First-principles data

formula & space group & method & result \\
\hline
C2H8Cl5Hg2N & #14 & r²SCAN+rVV10 & mean Bader effective charge Q_B of N -1.11 e; mean Bader effective charge Q_B of H 0.18 e; mean Bader effective charge Q_B of Hg 0.92 e; mean Bader effective charge Q_B of C 0.25 e; mean Bader effective charge Q_B of Cl -0.53 e \\
ordered AgIn0.5Ga0.5S2 & #82 & r2SCAN meta-GGA & C11 79.6 GPa; C12 56.5 GPa; C13 56.0 GPa; C33 73.8 GPa; C44 22.2 GPa; C66 27.4 GPa \\
C32H20Co2N2O8 & #12 & r²SCAN+rVV10 shifted to the HSE06 gap & absorption threshold for vertical transitions at α = 1 μm⁻¹ 2.85 eV; calculated blueshift of the absorption onset from the bandgap 0.02 eV; absorption threshold for vertical transitions at α = 10 μm⁻¹ 2.93 eV; α_dir(589 nm) 0.00 per μm; ideal solar cell efficiency for a 0.5 μm thick absorber with direct absorption only 4.9 % \\
C12H20O4 & #4 & r²SCAN+rVV10 & shear modulus 7.4 GPa; elastic modulus (E) 18.5 GPa; lateral contraction ratio ν 0.25; crystal density 1.41 g/cm3; bulk modulus of elasticity 12.0 GPa; universal anisotropy index A^U 1.4 \\
Ni5(SeO3)4Cl2 & #2 & HSE06 hybrid DFT & calculated E_gap 4.18 eV \\
Ho2ReB6 & #55 & r2SCAN meta-GGA & Ho 5d orbital occupancy per atom 2.1; centre of gravity of the occupied Ho 5d states with respect to the Fermi energy -3.49 eV; Re 5d orbital occupancy per atom 5.7; centre of gravity of the occupied Re 5d states with respect to the Fermi energy -2.53 eV; B 2p orbital occupancy per atom 2.5; centre of gravity of the occupied B 2p states with respect to the Fermi energy -3.89 eV \\
KMgAlCl6 & P-31c & r²SCAN + spin-orbit coupling & SOC-induced valence-band spin splitting 0.00 meV; linear spin-splitting coefficient for holes 0.00 eV Å; conduction-electron spin splitting 0.00 meV; spin-splitting strength α in the conduction band 0.00 eV Å \\
HfCo2Ga5 & I4/mmm & r2SCAN meta-GGA & mean imaginary dielectric constant ε₂ due to interband transitions at wavelengths of 800 to 2500 nm 32 \\
Nd2Al3Ge4 & #64 & r2SCAN meta-GGA & unscreened Drude plasma frequency ħω_p 3.54 eV; smallest principal value of unscreened ħω_p 2.09 eV; lowest plasmon frequency 15.32 eV; solar absorptance of an opaque sample 37 %; fraction of daylight transmitted by a 10-nm-thick film 13 %; width of the hyperbolic frequency range 0.00 eV \\
Sc4CuAgGa2 & R-3m & r2SCAN meta-GGA & atomic volume 18.6 A^3/atom \\
Ag8Se6S & Pm-3 & r²SCAN+rVV10 & shortest Se–Se bond length 2.42 Å; nearest-neighbour bond length d(Ag–Se) 2.66 Å; nearest-neighbour bond length d(Ag–S) 2.67 Å \\
Mg7IrPt2 & #156 & r2SCAN meta-GGA & nearest-neighbour bond length d(Mg–Pt) 2.57 Å; nearest-neighbour bond length d(Mg–Ir) 2.62 Å; shortest Mg–Mg bond length 2.75 Å \\